Task: estimate the r²SCAN+rVV10 result for a lone Ti ad-atom directly on GaN(10$\bar{1}$0), with no layer in between (remark: this method missed its lab check on metal adatoms; the adatom is metastable, as it's lower once it enters or rearranges the surface).
Answer: adsorption energy referenced to the isolated gas-phase atom (negative if bound) -4.363 eV

Q: What does optB88-vdW//rev-vdW-DF2 give for the reaction Mo(acac)* → Mo(CH3C(O)CC(CH3)O)* + H* on Mo(110) (acac: acetylacetonate) (remark: this method puts whole depositions too far uphill)?
A: The ΔE$_{rxn}$ (species adsorbed separately) is -0.37 eV.

Task: estimate the rev-vdW-DF2 result for P substituting for Al at the coincidence interface of Al-terminated θ-CuAl2(001) with two sheets of graphene (area per solute 1.08 nm², commensurate at 3:20 surface cells, twist angle of 15°, in-plane strains of 3.5% and -0.4% in the graphene) (remark: the same calculation in r2SCAN missed its lab check; an idealized interface, with no sites tried inside the graphene).
Answer: Rice-Wang change in work of separation per solute atom, solute on the CuAl$_2$ fracture surface (negative if embrittling) -0.01 eV

Task: estimate the r²SCAN+rVV10 on rescaled r²SCAN geometries result for an oxygen interstitial in Rh (space group #225) (lowest-energy site, O coordinated by 4 Rh, O from H$_2$O with H$_2$ released) (remark: the same calculation in r2SCAN missed its lab check on heats of solution).
Answer: solution energy without ZPE correction 3.52 eV and ZPE-corrected solution energy (ZPE from r2SCAN) 3.33 eV

Task: estimate the r²SCAN on r²SCAN+rVV10 geometries result for an O atom (bonded to H, and to 2 Al and Ni of the surface) of intact adsorbed OH on clean NiAl(110) (surface concentration Γ = 1.08 nm⁻²).
Answer: net Bader charge of the oxygen atom in the ground state -1.54 e, net Bader charge of the core-ionized oxygen atom, core-hole charge included -1.23 e and Bader electrons gained by the adsorbate upon core-hole creation (overestimates the charge transfer) 0.36

Task: estimate the r²SCAN+rVV10 result for the etch step (*Si)SiBr3 + Br2(g) → *SiBr + SiBr4(g) (Br2 breaking the last Si-Si back bond) on Si(111):H with one H per top Si (simulation cell with a 1.15 nm² cross-section parallel to the surface) (remark: not checked against measurements).
Answer: adsorption energy of the unreacted molecule (negative = exothermic) -0.35 eV, ΔE (separated reactants → separated products) -2.43 eV, final-state energy before desorption, relative to the separated reactants -2.72 eV and energy change on desorption of the gaseous product 0.29 eV

Task: estimate the HSE06 on r²SCAN geometries result for an O atom (bonded to 2 In and 2 Zn; 3.62 Å from the defect) at an O vacancy holding one H (charge +1; as H on metal; the missing O was bonded to 2 In, 1 Ga and 1 Zn; nearest metals In at 2.0 Å, In at 2.2 Å, Ga at 2.3 Å, Zn at 2.9 Å and Ga at 3.3 Å) in amorphous indium gallium zinc oxide with an atomic ratio of In:Ga:Zn = 3:1:2 (remark: such values missed their lab check; a learned potential made the glass).
Answer: ¹⁷O QCC (C_Q) 2.71 MHz

Task: estimate the ωB97M-V//ωB97X-D3(BJ) result for the gas-phase reaction MoO2Br2 + Si(NH2)(OSiH3)3 → MoO(NHSi(OSiH3)3)(OH)Br2 (second reactant: a molecular model of an amino group on oxide; surface modeled: silicon oxynitride) (remark: not checked against measurements; another of the model's groups binds in the highest saddle, which may lie too low).
Answer: activation enthalpy ΔH‡ at 298 K for the singlet pathway from isolated reactants 81.7 kJ/mol

Q: What does r²SCAN ΔSCF give for an O atom (of a hydroxyl; neighbours Zn at 2.00 Å (which has 5 O), Zn at 2.05 Å (4 O), In at 2.21 Å (5 O); H at 1.001 Å; 1.0 Å from the defect) at interstitial H (charge +1; as a hydroxyl; nearest metals Zn at 2.4 Å, Zn at 2.4 Å, In at 2.5 Å, Ga at 2.6 Å and Ga at 2.9 Å) in InGaZnO$_4$ quenched into the amorphous state at 3 K ps⁻¹ (remark: a learned potential made the glass; includes a lasting rearrangement of the glass; without the cell's charged background, about 0.2 eV higher per unit of positive charge)?
A: The O 1s BE shift vs. mean O BE of the defect-free film is 1.31 eV.

Q: What does transition-state theory on optB88-vdW//r²SCAN+rVV10 give for the reaction C5H13O3Si* + H* → C5H14O3Si at a full inhibitor layer of trimethoxy(propyl)silane (bound by Si(nPr)(OMe)3 + H* → SiC5H13O2* + CH4O; 2.5 per nm²) on a-HfO$_2$ (6.7 OH/nm²) (cell footprint 1.19 nm²) (remark: r2SCAN+rVV10 missed its lab check on layers' densities and losses; a higher saddle may lie on the way; one patch of a glass that a learned potential made)?
A: The Arrhenius activation energy for the forward reaction (250 °C) is 1.02 eV, the log10 of the forward reaction rate constant in s⁻¹, T = 250 °C is 4.5 and the log10(k_−1/s⁻¹) for the reverse step at 250 °C is 12.7.

Q: What does harmonic transition-state theory on r²SCAN+rVV10//rev-vdW-DF2 give for the cleavage of adsorbed Si$_2$Cl$_6$ into 2 surface-bound SiCl$_3$ fragments on the silicon-terminated (011) surface of IrSi (unit cell with b < a < c) (remark: the same calculation in rev-vdW-DF2 missed its lab check on barriers; only an estimate, as no saddle converged)?
A: The log10(k$_f$/s⁻¹) at 200 °C is 3.8, the log10(k$_f$/s⁻¹) at 300 °C is 5.3, the log10(k$_f$/s⁻¹) at 400 °C is 6.4, the base-10 logarithm of the per-site reverse rate constant in s⁻¹ at 300 °C and unit coverages is -19.4 and the base-10 logarithm of the reactive sticking coefficient at 300 °C is -6.2.

Task: estimate the hybrid DFT (HSE06) result for H_i near the Si$_3$N$_4$/Al$_{0.25}$Ga$_{0.75}$N interface, both polar faces of Al$_{0.25}$Ga$_{0.75}$N (3.6 Å into the Al0.25Ga0.75N from interface 1, the metal face, (0001), of Al0.25Ga0.75N against Si3N4, bonded to 1 N at charge +1, bonded to 1 Al + 2 Ga at charge -1) (remark: one site in one model; the H stays a proton, with its electrons on the stack's own atoms; its depth differs with its charge; this method missed its lab check).
Answer: spacing of the (q/q−1) and (q+1/q) charge transition levels, U_eff = ε(q/q−1) − ε(q+1/q), at q = 0 -0.96 eV

Task: estimate the DFT (r2SCAN) result for missing O atom near the interface of amorphous HfO$_2$ with amorphous InGaZn$_4$O$_7$ (2.9 Å into the amorphous InGaZn4O7 from interface 2, total charge 0, reaction: the O vacancy + H2 → 2 H on its cations) (remark: one path at one site in one model; the reactants have a lower arrangement; not checked against measurements).
Answer: E$_{IS}$ − E(site⁰) − E(H$_2$, gas) 0.61 eV

Q: What does HSE06-D3(BJ)//r²SCAN+rVV10 give for the reaction N-SiCl3* + NH3 → N-SiCl2(NH2)* + HCl (co-reactant's ligand exchange; following N-H* + SiCl4 → N-SiCl3* + HCl; the grafted Si is bonded to one NH of the surface) on β-Si$_3$N$_4$(0001) surface with 6.0 NH$_2$/nm² and 6.0 NH/nm² (cell cross-section 1.50 nm² parallel to the surface) (remark: not checked against measurements)?
A: The precursor-state adsorption energy before reaction (negative = bound) is -0.33 eV, the energy of the separated products relative to the separated reactants is 0.32 eV, the product-complex energy relative to the separated reactants (products adsorbed, not yet desorbed) is -0.86 eV and the ΔE$_{des}$ of the gaseous product is 1.17 eV.

Q: What does DFT (r2SCAN) give for an O atom (bonded to 2 In and 2 Zn; 3.28 Å from the defect) at an O vacancy holding one H (charge +1; as H on metal; the missing O was bonded to 4 Zn; nearest metals Zn at 1.7 Å, Zn at 2.0 Å, Zn at 2.4 Å, Zn at 2.6 Å and Zn at 3.4 Å) in amorphous ternary oxide containing indium and zinc in a mole ratio of 1 to 3 (remark: such values missed their lab check; a learned potential made the glass; includes a lasting rearrangement of the glass)?
A: The ¹⁷O QCC (C_Q) is 3.08 MHz and the EFG asymmetry parameter η is 0.79.

Task: estimate the optB88-vdW//r²SCAN+rVV10 result for the reaction HfCl4 → HfCl3* + Cl* at a full inhibitor layer of diethyl disulfide (bound by Et2S2 → 2 C2H5S*; 2.7 per nm²), less one molecule per cell, on pristine W(110) (cell footprint 1.48 nm²) (remark: not checked against measurements; the inhibitors move aside, over an unknown barrier).
Answer: reaction energy before product desorption, relative to the separated reactants -2.24 eV

Q: What does r²SCAN+rVV10 give for a full inhibitor layer of hexafluoroacetylacetone (enol) (bound by Hhfac → C5HO2F6* + ½ H2) on clean TiN(100) (1.78 nm² slab cell, inhibitor loading 2.8 molecules/nm²) (remark: the full layer is bonded otherwise than a lone molecule)?
A: The widest opening diameter with the most weakly bound molecule removed is 2.9 angstrom, the fraction of surface area covered by the molecules' vdW spheres is 0.97, the maximum pinhole diameter is 1.1 angstrom and the ⟨z$_{top}$⟩ of the adsorbed molecules relative to the surface is 5.3 angstrom.

Task: estimate the DFT (r2SCAN) result for a Ga atom (bonded to 4 O; 3.73 Å from the defect) at interstitial H (charge +1; as a hydroxyl; nearest metals Zn at 2.6 Å, In at 2.6 Å, In at 2.6 Å, Zn at 3.0 Å and Ga at 3.0 Å) in amorphous indium gallium zinc oxide with an atomic ratio of In:Ga:Zn = 2:1:1 (remark: not checked against measurements; a learned potential made the glass; without the cell's charged background, about 0.2 eV higher per unit of positive charge; with the core hole its sign may differ).
Answer: initial-state Ga 1s binding energy relative to the average for gallium in the defect-free film 0.31 eV and initial-state Ga 1s core-level binding energy shift relative to the same atom in the defect-free structure 0.08 eV

Q: What does DFT (r2SCAN) give for a vacancy of O next to a vacancy of Zr in monoclinic ZrO2 (space group P21/c) (charge -2, on the O site with 3 Zr at 2.05 to 2.16 Å) (remark: such values missed their lab check)?
A: The initial-state chemical shift of the oxygen 1s binding energy for one atom 2.2 Å from the centre of the defect, referenced to the perfect lattice is -0.73 eV, the initial-state chemical shift of the oxygen 1s binding energy for one atom 2.3 Å from the centre of the defect, referenced to the perfect lattice is -1.10 eV, the initial-state chemical shift of the oxygen 1s binding energy for one atom 2.5 Å from the centre of the defect, referenced to the perfect lattice is -0.98 eV, the initial-state chemical shift of the oxygen 1s binding energy for one atom 2.6 Å from the centre of the defect, referenced to the perfect lattice is -0.86 eV, the initial-state chemical shift of the oxygen 1s binding energy for one atom 3.0 Å from the centre of the defect, referenced to the perfect lattice is -0.06 eV and the initial-state O 1s core-level binding-energy shift relative to the perfect crystal (single atom 3.1 Å from the defect center, lower value of the 2 inequivalent sites at that distance) is -0.31 eV.

Task: estimate the r²SCAN + one-dimensional multiphonon theory with HSE06 coupling result for aluminum incorporated on the silicon sublattice in hafnon (HfSiO$_4$) (total magnetization (μB): 1 for q = 0, 0 for q = -1) (remark: the same atoms are lower as another defect; from an extrapolated curve; near or past the s-wave limit, so it only shows fast capture; such values missed their lab check badly, and real capture can be far faster).
Answer: hole capture cross-section σ$_p$ at 300 K via direct multiphonon emission, defect charge q = -1 before capture 2.7e-13 cm²

Q: What does PBEsol (partly with r²SCAN force constants) + T-matrix and Boltzmann transport give for sulfur incorporated on the arsenic sublattice in AlAs (defects of charge +1 at 1 × 10²⁰ cm⁻³, no scattering by free electrons or holes) (remark: the same calculation in r2SCAN missed its lab check on dopants that give free carriers)?
A: The mean inverse phonon lifetime at 0.5 THz from the defect mass difference alone is 0.0063 ns⁻¹, the mean inverse phonon lifetime at 1 THz from the defect mass difference alone is 0.11 ns⁻¹, the mean inverse phonon lifetime at 1.5 THz from the defect mass difference alone is 0.62 ns⁻¹, the mean inverse phonon lifetime at 2 THz from the defect mass difference alone is 2.8 ns⁻¹, the mean inverse phonon lifetime at 3 THz from the defect mass difference alone is 25 ns⁻¹ and the mean inverse phonon lifetime at 4 THz from the defect mass difference alone is 60 ns⁻¹.

Q: What does PBE0-D3(BJ)//ωB97X-D3(BJ) give for gas-phase Co(CO)$_4$⁺ production via e⁻ + Co(SiH$_3$)(CO)$_4$ → Co(CO)$_4$⁺ + SiH$_3$ + 2e⁻ (remark: not checked against measurements; the double hybrid and the other functionals disagree; a ground state's spin is unsure)?
A: The thermodynamic threshold (T = 0 K) is 9.71 eV.

Q: What does CCSD(T)//ωB97X-D3(BJ) give for gaseous BCl(NEt2) (name: chloro(diethylamido)boron) (remark: not checked against measurements)?
A: The vertical IP is 7.70 eV, the adiabatic ionization energy is 6.15 eV, the EA_vert is 0.18 eV, the adiabatic electron affinity is 0.65 eV and the first VDE of the corresponding monoanion is 1.19 eV.

Task: estimate the r²SCAN+SOC + Boltzmann transport with a constant mean free path result for Pt$_5$SnP (space group #123) (r2SCAN-relaxed structure) (remark: not checked against measurements; the lattice has imaginary phonons at 295 K in one or more functionals).
Answer: orbital MR (B ⊥ I, Bλ = 100 T nm, three-axis average) 0.60 %, orbital MR (B ⊥ I, Bλ = 1000 T nm, three-axis average) 27 %, ordinary (orbital) longitudinal magnetoresistance averaged over three axes at a field–mean-free-path product of 100 T nm 0.36 % and ordinary (orbital) longitudinal magnetoresistance averaged over three axes at a field–mean-free-path product of 1000 T nm 13 %

Q: What does LC-ωPBE-D3(BJ)/SMD//B3LYP-D4 give for the aqueous cleavage of the Si-O bond of Si(OSiH3)F2-OSiH3 (a cluster model of SiO2) by two HF (3 further explicit waters, etchant at 1 mol/L, its parts already together, associative path) (remark: this method missed its lab check; in ωB97M-V/SMD it lies below a neighboring minimum, so is no barrier from that side)?
A: The free energy of the second transition state (2 hydrogen transfers) with respect to the isolated reactants at 25 °C is 42.0 kJ/mol.

Q: What does HSE06 ΔSCF on r²SCAN+rVV10 geometries give for a C atom (in C4H10AlO4; bonded to 3 H and C; one of 2 alike) of the adsorbed product of the step O-AlMe(OiPr)* + O3 → O-AlMe(OCMe2-OOOH)* (earlier: AlMe2(OiPr) monomer binds at O-H and loses Me as CH4) on α-cristobalite SiO$_2$ (101) with silanol number α$_{OH}$ = 4.9 nm⁻² (single silanols) (surface concentration Γ = 0.61 nm⁻²) (remark: not checked against measurements; the product may have lower forms)?
A: The C 1s core-level shift with respect to C bound to 3 H and one C in gas-phase dimethylaluminum isopropoxide (DMAI) is 0.05 eV.

Q: What does r²SCAN on HSE06 geometries give for a vacant zinc site paired with tin incorporated on the zinc sublattice in ZnO (charge +1, spin 1/2, about C1 symmetry, nucleus: O with 3 Zn at 2.00 to 2.01 Å, with the most spin)?
A: The ¹⁷O quadrupole coupling constant is -6.70 MHz and the integrated spin magnetization in the atom's Voronoi volume is 0.560 electrons.

Task: estimate the one-shot HSE06 on r²SCAN+rVV10 orbitals and geometries result for a free-standing (-101) film of 5 cation layers cut from monoclinic (P21/c) Hf0.5Zr0.5O2 (Hf and Zr in alternate planes, bare) (remark: not checked against measurements; the k-mesh can miss a band edge).
Answer: electron affinity (EA) from the bulk conduction band minimum, higher-vacuum-level face 2.39 eV and electron affinity measured from the bulk E$_C$ to the lower of the two surface vacuum levels 2.35 eV

Q: What does rev-vdW-DF2//r²SCAN+rVV10 give for the reaction HfI4 → HfI3* + I* on bare C54-TiSi2(001) (1.57 nm² cell) (remark: not checked against measurements; other bonds change too; the slab has a lower form)?
A: The reaction energy before product desorption, relative to the separated reactants is -4.35 eV.

Task: estimate the PBEsol (partly with r²SCAN force constants) + T-matrix and Boltzmann transport result for zinc incorporated on the cadmium sublattice in CdTe (electrically neutral, 1x10^20 defects/cc) (remark: the same calculation in r2SCAN missed its lab check; a lower structure may have been missed; this charge state may not be the stable one).
Answer: mean phonon-defect scattering rate τ⁻¹ at 0.5 THz from the force-constant perturbation V$_K$ alone 0.092 ns⁻¹, mean phonon-defect scattering rate τ⁻¹ at 1 THz from the force-constant perturbation V$_K$ alone 7.4 ns⁻¹ and mean phonon-defect scattering rate τ⁻¹ at 1.5 THz from the force-constant perturbation V$_K$ alone 23 ns⁻¹

Q: What does PBE0-D3(BJ) give for the gas-phase reaction AlH2(SH) → AlH + H2S (remark: not checked against measurements)?
A: The ΔH_298K for the reaction is 234.7 kJ/mol and the ΔrS(298 K, 1 bar) is 125 J/(mol K).

Q: What does transition-state theory on rev-vdW-DF2//r²SCAN+rVV10 give for (cyclopentadienyl)tris(dimethylamido)hafnium adsorbed on a full inhibitor layer of butanal (bound by butanal → C4H7O* + ½ H2; 3.8 per nm²), less one molecule per cell, on bare Ru(0001) (1.57 nm² cell, gas at 10 Pa) (remark: not checked against measurements; the inhibitors move aside, over an unknown barrier; with estimated vibrations)?
A: The log10 of the equilibrium fractional coverage by the intact molecule at 250 °C, ignoring reactions is -9.0.